Calculated properties

CdIn₂GeN₄ (space group I-42m) was studied in HSE06, where its calculated lowest direct bandgap equals 1.15 eV and its calculated E_g (with SOC) equals 1.16 eV.